GaN5Sc4 [Immm, orthorhombic], (010) face, 8.9 Å film / hybrid DFT (HSE06) / computed smallest valence-to-conduction band gap at the same k-point 1.653 eV
Al4B4CrMn3 [Cm, monoclinic] / DFT (r2SCAN) (remark: doubtful: it includes the strain energy of another functional's geometry) / energy of mixing ΔE_mix (reference states: MnAlB and CrAlB, both in space group Cmmm) 1.737 meV atom⁻¹
CN6Ti7 [C2/m, monoclinic] / DFT (LDA) / density of states within about 0.4 eV of the Fermi energy 0.397 states/eV per atom
Hg3Mg2Te5 [F222, orthorhombic] / hybrid DFT (HSE06) / computed bandgap energy 1.03 eV